Calculated properties

1. SnZnCdO4 [#51]: hybrid DFT (HSE06) computed Eg (direct) 2.040 eV
2. SrAs2O6 [#162], pressure: 4 GPa: GW (G0W0@PBE) computed Eg (direct) 6.772 eV
3. Na5Cl4Br [#166]: PBE0 computed band gap Eg 6.26 eV
4. NbCl2Br2 [Cm], at 1.5 GPa: PBE+D3(BJ) average volume per atom 24.7 Å3/atom